First-principles data

Ag impurity at the (10-12) symmetric tilt boundary with [1-210] tilt axis in hexagonal close-packed Ru, on a Ru site at a distance of 2.9 Å from the grain boundary plane, 1 solute atom per 0.69 nm² of boundary by r2SCAN (remark: this method missed its lab check) -> E_seg vs. substitutional solute in bulk Ru (E_seg < 0: segregation favored) -0.16 eV
copper segregated at the Ru(0001)∥TiN(001) coincidence interface, substitution at the most compressed Ru site, coverage one solute per 1.01 nm², 16 and 11 surface cells matched, relative rotation 4.3°, TiN strained 3.1% and -0.2% by r2SCAN (remark: not checked against measurements; an idealized interface, with no sites tried inside the TiN) -> E_seg vs. substitutional solute in bulk Ru (E_seg < 0: segregation favored) -0.45 eV